Calculated properties

formula; symmetry; theory; mean atomic volume [Å3/atom]
triclinic HfPbGeSiO8; P-1; SevenNet-0 (machine-learned potential); 11
orthorhombic ordered Sn0.5Si0.5O2; Cmmm; rigid-ion Morse (force field); 10